At the HSE level, Rb$_{3}$LuBr$_{6}$ (space group P2$_{1}$/c) shows a calculated E$_{gap}$ of 5.77 eV.

When CuI (F-43m) is measured, the band gap is 3.1 eV (approximate value). According to HSE, CuI (space group P4$_{2}$/mnm) has a calculated E$_{gap}$ of 2.51 eV.